Q: What does DFT (r2SCAN) give for the (1 0 0) face of tetragonal CaZn$_{2}$GaAl (No. 119) (8.1 Å film)?
A: The average nearest-neighbor distance is 2.642 Å, the z$_{max}$ − z$_{min}$ of the slab's atomic positions is 6.470 Å and the shortest nearest-neighbor distance is 2.434 Å.

Q: What does hybrid DFT (HSE06) give for Ga substituting for Zn in NbIrZn (P-62m) (1 in 9)?
A: The density of states within about 0.4 eV of the Fermi energy is 0.517 states/eV per atom.